Q: What does r²SCAN+SOC give for Heusler FeCo2In [Fm-3m]?
A: The DOS near EF (about ±0.2 eV) is 0.631 states/eV per atom, the largest on-site spin moment is 3.019 μ_B and the maximum absolute site-resolved orbital moment m_orb is 0.051 μ_B.